Calculated properties

crystal & space group & system & functional & remark & result \\
\hline
H2O/2OH defect from one additional water molecule in amorphous In-Ga-Zn-O (cation composition 2:3:1) & - & at a site beside a void where it rests at charge 0 as two hydroxyls, with O bonded to Ga at 1.93 Å, In at 2.21 Å, and O bonded to Zn at 2.04 Å, In at 2.19 Å & r²SCAN & a learned potential made the glass; not checked against measurements, and a related check on crystals missed; one site in one model & dissociation energy ΔE_diss (intact molecule → two hydroxyls) -0.90 eV \\
amorphous Al2O3 with 7.2 OH per nm² & - & reaction O-[C4H12NSi]* + AlMe2(OiPr) → O-AlMe(OiPr)* + [C4H12NSi]Me (AlMe2(OiPr) = isopropoxodimethylaluminium) at a full inhibitor layer of bis(dimethylamino)dimethylsilane (bound by SiMe2(NMe2)2 + H* → SiC4H12N* + C2H7N; 1.8 per nm²), less one molecule per cell,, 1.11 nm² cell, gas at 10 Pa & transition-state theory on r²SCAN+rVV10 & not checked against measurements; from a constrained structure, not a true saddle; one patch of a glass that a learned potential made; other bonds change too; the slab has a lower form; with estimated vibrations & log10 of the net turnover frequency in s⁻¹ at 150 °C, neglecting competing reactions -7.2; log10 of the net turnover frequency in s⁻¹ at 250 °C, neglecting competing reactions -3.3; log10 of the net turnover frequency in s⁻¹ at 350 °C, neglecting competing reactions -0.7 \\
amorphous In-Ga oxide (In:Ga = 1:2) & - & In atom (bonded to 4 O and 1 H; to 5 O without the defect; 1.98 Å from the defect) at interstitial H (charge -1; as H on metal; nearest metals In at 1.8 Å, In at 2.0 Å, Ga at 2.8 Å, In at 3.0 Å and In at 3.6 Å) & HSE06 on r²SCAN geometries & such values missed their lab check, which had only other elements; a learned potential made the glass; usually not the lowest form at this charge; includes a lasting rearrangement of the glass & quadrupole coupling constant C_Q of ¹¹⁵In -188 MHz \\
cubic diamond (carbon) & - & palladium on a lattice site (PdC), defect charge +2, carrier-phonon scattering not included & PBEsol (partly with r²SCAN force constants) + T-matrix and Boltzmann transport & the same calculation in r2SCAN missed its lab check on dopants that give free carriers; from a small supercell, whose images affect the defect strongly & lattice thermal conductivity at room temperature for a defect concentration of 1 × 10¹⁷ cm⁻³ 2290 W/(m K); κ_lat(300 K) at a defect concentration of 1×10¹⁸ cm⁻³ 2140 W/(m K); κph (T = 300 K, n_def = 1 × 10¹⁹ cm⁻³) 1540 W/(m K); phonon thermal conductivity at room temperature and a defect density of 1 × 10²⁰ cm⁻³ 536 W/(m K) \\
Hf0.25Zr0.75O2 (Pca2₁) & - & zero external stress, single Zr24Hf8O64 SQS cell, concerted ferroelectric switching by O migration across the cation layers via Pbcm & r²SCAN & the same calculation in r2SCAN+rVV10 missed its lab check; real films switch at far lower fields & forward intrinsic coercive field (maximum-slope estimate from the switching path) 15.5 MV/cm; theoretical intrinsic coercivity from the steepest slope of the polarization-reversal path, backward 15.5 MV/cm \\
Si(110)-Cl surface & - & reaction GeCl2(g) + Cl* → GeCl3* (insertion in a surface bond) at a surface Si atom, surface supercell of 1.25 nm² & r²SCAN+rVV10 & includes the strain of a crowded layer & zero-point energy correction to the activation energy from the adsorbed state -0.01 eV; ZPE contribution to the saddle-point energy relative to the separated reactants 0.00 eV; change in zero-point energy on adsorption, before reaction 0.01 eV; ZPE correction to the reaction energy, separated reactants → product 0.03 eV \\
an isolated pair of neutral Sb and Pt atoms & - & lowest electronic state found, relative to the separate atoms & scalar-relativistic CCSD(T) & not checked against measurements & interaction energy ΔE_int at 0.9 Å 510.1 eV; interaction energy ΔE_int at 1 Å 323.9 eV; interaction energy ΔE_int at 1.1 Å 208.3 eV \\
gas-phase ion-pair formation e⁻ + CHCl=CHCl → CHClCH⁺ (rearranged) + Cl⁻ + e⁻ & - & parent molecule: (Z)-1,2-dichloroethylene & CCSD(T)//ωB97X-D3(BJ) & not checked against measurements & thermochemical threshold at 0 K 8.49 eV \\
Ti adatom on hcp Ru(11-20), one per simulation cell & - & cell cross-section parallel to the surface: 80 Å² & r²SCAN & - & average Ru-Ti bonding distance, added atoms to substrate atoms 2.83 Å \\
a-Si3N4 with an areal density of 4.3 per nm² for NH2 and 4.3 per nm² for NH & - & tetrakis(ethylmethylamido)hafnium adsorbed on a full inhibitor layer of acetic acid (bound by AcOH + NH2* → C2H3O2* + NH3; 4.3 per nm²), supercell area of 1.16 nm² & transition-state theory on rev-vdW-DF2//r²SCAN+rVV10 & not checked against measurements; crowded by its periodic images; one patch of a glass that a learned potential made; the slab has a lower form; with estimated vibrations & log10[k_des,mol (s⁻¹)] at 150 °C 11.6 \\
clean W(110) & - & C atom (in CH3; bonded to 3 H, and to 3 W of the surface) of reacted SiMe3(NHSiMe3) (split into C5H16NSi2 (on W) and CH3 (on W)), 0.88 nm⁻² coverage & PBEsol ΔSCF on r²SCAN+rVV10 geometries & its lab check passed, but had no case like this; other products may be lower & C 1s BE (vs. EF, one-point calibration to experiment) 284.53 eV \\
the gas-phase dissociative electron attachment e⁻ + SiFI2 → SiI2⁻ + F & - & - & ωB97M-V//ωB97X-D3(BJ) & not checked against measurements & thermochemical threshold at 0 K 2.89 eV \\
a 6-atom Co cluster on monolayer 1T-PtSe2 & - & lowest form found, unreacted with the surface & rev-vdW-DF2 & the same calculation in r2SCAN+rVV10 missed its lab check; a larger cell may hold a lower, longer shape; rests on an intact structure that is metastable against reacting with the surface; a cluster changed between flat and heaped in this method; the flat form isn't level & Eb/n relative to isolated adatoms (positive = attractive) 0.80 eV; formation energy per atom with respect to bulk metal 1.87 eV; binding energy per atom relative to free atoms (positive = bound) 3.30 eV; fragmentation energy, N → 4 + 2 atoms, both fragments adsorbed 1.87 eV \\
antipolar orthorhombic (Pbca) HfO2 with La on 12.5% of the cation sites, Ti on 6.25% of the cation sites and compensating vacancies on 3.12% of the O sites & - & stress-free, one quasi-random Hf26La4Ti2O62 cell & r²SCAN+rVV10 & - & average Bader charge of La 2.15 e; average Bader charge of Hf 2.72 e; average Bader charge of Ti 2.32 e; average Bader charge of O -1.35 e \\
Ge & Fd-3m & in tension along [211], other stresses relaxed & r²SCAN & - & strain perpendicular to both the pulling direction and [01-1] at 1% axial extension -0.1 %; strain perpendicular to both the pulling direction and [01-1] at 2.5% axial extension -0.3 %; strain perpendicular to both the pulling direction and [01-1] at 5% axial extension -0.7 %; strain perpendicular to both the pulling direction and [01-1] at 7.5% axial extension -1.0 %; strain perpendicular to both the pulling direction and [01-1] at 10% axial extension -1.4 %; strain perpendicular to both the pulling direction and [01-1] at 12.5% axial extension -1.8 % \\
gaseous (diethylamino)trimethylsilane (SiMe3(NEt2)) & - & C atom (bonded to 3 H and C; one of 2 alike), gas phase, single molecule & r²SCAN ΔSCF on r²SCAN+rVV10 geometries & - & C 1s core-electron binding energy (CEBE) relative to vacuum after calibration to a single measured line 290.21 eV; C 1s BE shift from C with 4 bonded H neighbors in CH4 vapor -0.63 eV; initial-state component of the C 1s binding energy shift with respect to C coordinated by 4 H atoms in gaseous CH4 0.11 eV; screening contribution to the C 1s binding energy shift with respect to C bound to 4 H atoms in gaseous CH4 -0.74 eV \\
single Y adatom on a free-standing pristine 1T-HfSe2 monolayer & - & adsorption site, 48-atom periodic sheet & HSE06+rVV10 on r²SCAN+rVV10 geometries & the spin state depends on the k-mesh & HOMO level, with the atom-side vacuum level as zero -4.16 eV; LUMO energy relative to the vacuum level on the atom's side -3.77 eV \\
electron-impact ion-pair formation from gas-phase SnOF2 giving SnF2⁺ and O⁻ & - & - & PBE0-D3(BJ)//ωB97X-D3(BJ) & not checked against measurements & thermochemical threshold at 0 K 11.41 eV \\
reaction Mo((CH3)3CN)(N(CH3)2)* → Mo((CH3)3CN)* + N(CH3)2* on Mo(321) & - & - & rev-vdW-DF2 & this method puts whole depositions too far uphill; a ligand is bound by another atom than usual & reaction energy E_rxn, non-interacting separate adsorbates -0.36 eV \\
Ti substituting for Ru at the metastable form of the coincidence interface of RuAl(110) with O-terminated α-quartz SiO2(0001) & - & 1 solute per 1.26 nm², 10:6 surface unit cell match, twist angle 0°, SiO2 strain 1.1% and -1% & r²SCAN & not checked against measurements; an idealized interface, with no sites tried inside the SiO2; the partner has distorted; the clean interface may be only metastable; the host has moments that may be an artifact; the interface was relaxed in a higher electronic state & energy change on moving the solute from a substitutional site in bulk RuAl to the most stable segregation site -3.60 eV \\
reaction RuI* → Ru* + I* on Ru/Si-terminated CsCl-type RuSi(110) & - & - & optB88-vdW//rev-vdW-DF2 & this method puts whole depositions too far uphill & reaction energy E_rxn, non-interacting separate adsorbates 0.38 eV \\
NiAl & Pm-3m & randomly placed Ni vacancies, 6.1 per 100 lattice sites, or 12% of the Ni sites & GGA-PBEsol & - & closest Ni···Ni contact 2.72 Å; closest Ni···Al contact 2.40 Å; closest Al···Al contact 2.67 Å \\
InGaZnO4 quenched into the amorphous state at 270 K ps⁻¹ & - & O atom (bonded to 1 In, 2 Ga and 1 Zn; 2.84 Å from the defect) at an O vacancy holding one H (charge +1; as H on metal; the missing O was bonded to 2 In and 1 Ga; nearest metals Ga at 1.9 Å, In at 2.1 Å, In at 2.5 Å, Ga at 3.5 Å and In at 3.5 Å) & HSE06 on r²SCAN geometries & such values missed their lab check; a learned potential made the glass; the sign means little, as η is near 1 & nuclear quadrupole coupling constant C_Q of ¹⁷O -0.90 MHz \\
a-InGaZnO (In:Ga:Zn = 3:2:1) & - & Ga atom (bonded to 4 O; 3.81 Å from the defect) at an O vacancy holding one H (charge +1; as H on metal; the missing O was bonded to 3 In and 1 Ga; nearest metals In at 1.9 Å, In at 2.2 Å, In at 2.6 Å, Ga at 2.7 Å and In at 3.8 Å) & HSE06 on r²SCAN geometries & such values missed their lab check; a learned potential made the glass & C_Q (e²qQ/h) of ⁷¹Ga -24.7 MHz \\
free pair of neutral carbon and silver atoms & - & classical trajectories on the repulsive branch of the lowest potential curve found, at the stated c.m. energy & scalar-relativistic LDA & not checked against measurements & momentum-transfer cross section at 100 eV 2.42 Å²; momentum-transfer cross section at 300 eV 1.46 Å²; momentum-transfer cross section at 1000 eV 0.717 Å²; momentum-transfer cross section at 3000 eV 0.314 Å² \\
Nb & Im-3m & free-standing 2.97 nm thick (111) film, 31 atomic layers, 300 K, current along [10-1] & PBEsol on rescaled r²SCAN geometries & not checked against measurements; a slightly lower magnetic state may exist & G_ball/W (ΔEF = -0.2 eV) 35.6 G₀/nm; G_ball/W (ΔEF = -0.1 eV) 30.9 G₀/nm; G_ball/W (ΔEF = +0.1 eV) 27.0 G₀/nm; G_ball/W (ΔEF = +0.2 eV) 26.9 G₀/nm \\
amorphous oxide of Ga and Zn in the atomic ratio 2:1 & - & Ga atom (bonded to 5 O; 3.57 Å from the defect) at an O vacancy (charge 0; the missing O was bonded to 3 Ga; nearest metals Ga at 1.6 Å, Ga at 1.7 Å, Ga at 2.4 Å, Ga at 2.8 Å and Zn at 3.1 Å) & r²SCAN & not checked against measurements; a learned potential made the glass; includes a lasting rearrangement of the glass; with the core hole its sign may differ & Ga 1s binding energy shift without final-state effects, relative to the Ga average in the defect-free film -0.45 eV; initial-state ΔBE(Ga 1s) vs. the same atom without the defect -0.28 eV \\
dissociation of adsorbed ZnCl2 into adsorbed ZnCl and Cl on Ir(111) & - & - & RPBE//rev-vdW-DF2 & this method puts whole depositions too far uphill & reaction energy E_rxn, non-interacting separate adsorbates -0.34 eV \\
clean (10-10) surface of AlN & - & surface Al atom (bonded to 3 N; 0.2 Å below the surface's top heavy atom; one of 6 alike) & PBEsol ΔSCF on r²SCAN+rVV10 geometries & its lab check passed, but had no case like this; its calibration, in a metal, may not carry over & Al 2p3/2 core-electron binding energy (CEBE) relative to vacuum after calibration to a single measured line 78.24 eV \\
Rh 3-atom cluster supported on TiN(111) with a complete O layer occupying the next layer of N sites & - & lowest-energy flat-lying configuration & r²SCAN+rVV10 & an idealized termination & shortest intracluster Rh–Rh distance 2.44 Å; min. distance to a surface oxygen atom 1.95 Å; Bader net charge on the supported cluster (positive = electron-deficient) 0.71 e; Hirshfeld net spin population N↑ − N↓ of the cluster 1.0 μ_B; cluster–support adhesion energy, E_adh (gas-phase cluster fixed in the adsorbed geometry as reference, positive for binding) 3.05 eV \\
gaseous MoOCl(OH)⁺ & - & doublet, cation of: chloro(hydroxo)oxomolybdenum & ωB97X-D3(BJ) & - & shortest centre–ligand Mo–O bond distance 1.623 Å; max. central atom-ligand distance d(Mo-O) 1.793 Å; Mo–Cl separation 2.175 Å; smallest ∠(Cl–Mo–O) 111 degrees; largest angle subtended at Mo by Cl and O 117 degrees; θ_O-Mo-O 113 degrees \\
free pair of neutral sulfur and xenon atoms & - & in the lowest electronic state located & scalar-relativistic r²SCAN & - & ε_HOMO(R = 1.2 Å) -4.50 eV; ε_HOMO(R = 1.3 Å) -4.63 eV; ε_HOMO(R = 1.4 Å) -4.79 eV; ε_HOMO(R = 1.5 Å) -4.95 eV; ε_HOMO(R = 1.6 Å) -5.11 eV; ε_HOMO(R = 1.8 Å) -5.35 eV \\